interstitial F at the (101)[010] symmetric tilt grain boundary in θ-CuAl2, 1.08 solute atoms per nm² by RPBE (remark: not checked against measurements; a lower structure of the clean boundary exists) → ΔE_seg, most stable site, referenced to the like site in bulk CuAl2 (negative for binding) -0.51 eV